Simulation summary

With B3LYP-D4/C-PCM, we obtain for the fourth transition state in the aqueous cleavage of the Si-O bond of Si(NH2)(OH)2-OSiH3 (a cluster model of silicon oxynitride) by two HF (3 further explicit waters, etchant at 1 mol/L, its parts already together, associative path; at this point: Si-O breaks) a Si(central)–O(leaving) bond length of 2.488 Å and an absolute value of the imaginary frequency of 82 cm⁻¹.

Calculations on the reactant complex of the gas-phase ligand exchange Cu(P(CH3)3)(acac) + SiH3N(CH3)2 → Cu(N(CH3)2)(P(CH3)3) + SiH3OC(CH3)(CHC(CH3)(O)) (singlet; acac: acetylacetonate) with ωB97X-D3(BJ) yield a separation of the silicon and oxygen atoms between which the reaction forms a bond of 3.77 Å and a Mayer bond order for the silicon–oxygen bond established in the course of the reaction of 0.00.

Calculations on the third transition state in the aqueous cleavage of the Si-O bond of Si(CH2CH2CF3)(OH)2-OSiH3 (a cluster model of a low-k film or a silane's monolayer) by HF (3 further explicit waters, etchant at 1 mol/L, associative path; at this point: Si-O breaks) with B3LYP-D4/C-PCM yield a Si(central)–O(leaving) bond length of 2.349 Å and an absolute value of the imaginary frequency of 109 cm⁻¹.

Calculations on the first intermediate in the wet HF/H3O⁺ etch of SiCN, cleaving the Si-N bond of the cluster model Si(NH2)3-N(CH3)SiH3 in aqueous solution (3 further explicit waters, etchant at 1 mol/L, its parts already together, associative path; at this point: adduct) with B3LYP-D4/C-PCM yield a silicon–oxygen distance in the new bond of 1.880 Å and an angle between the newly bound group and the leaving group at the reaction center of 92 degrees.

Calculations on the third intermediate in the aqueous cleavage of the Si-O bond of SiF3-OSi(OH)3 (a cluster model of SiO2) by F⁻ (6 further explicit waters, etchant at 1 mol/L, associative path; at this point: adduct) with B3LYP-D4/C-PCM yield a Si(central)–O(leaving) bond length of 1.738 Å.

Calculations on the transition state of the gas-phase ligand exchange HfH2(CH3O)2 + SiH4 → HfH3(CH3O) + SiH3OCH3 (singlet path) with ωB97X-D3(BJ) yield a r_Si–O (forming bond) of 1.86 Å and a Mayer bond order of the incipient Si···O bond of 0.57.

With B3LYP-D4/C-PCM, we obtain for the third transition state in the aqueous cleavage of the Si-O bond of Si(C(CH3)3)(OH)2-OSiH3 (a cluster model of a low-k film or a silane's monolayer) by HF with H3O⁺ (3 further explicit waters, etchant at 1 mol/L, its parts already together, associative path; at this point: H transfer) a Si(central)–O(leaving) bond length of 1.988 Å and an absolute value of the imaginary frequency of 508 cm⁻¹.

With ωB97X-D3(BJ), we obtain for the reaction of SiHCl2OCH3 with CH3OH to form SiCl2(OCH3)2 and H2 in the gas phase a d(Si–O) of the new bond in the first product of 1.61 Å, a Mayer bond index for the Si-O bond formed in the first product of 1.29, a Hirshfeld charge q(Si) in the first product of 0.46 e, a length of the new H-H bond in the second product of 0.76 Å and a MBO(H–H) for the new bond in product 2 of 1.00.

With B3LYP-D4/C-PCM, we obtain for the second transition state in the aqueous cleavage of the Si-O bond of SiF3-OAl(OH)3⁻ (a cluster model of a silicate of Al) by HF2⁻ (3 further explicit waters, etchant at 1 mol/L, associative path; at this point: Si-O forms and H transfer) (remark: continuum solvation is poor at so high a charge) a Si(central)–O(leaving) bond length of 1.678 Å, an absolute value of the imaginary frequency of 90 cm⁻¹, a length of the partially formed Si-O bond of 2.829 Å and an angle of the bond being formed to the leaving-group bond of 76 degrees.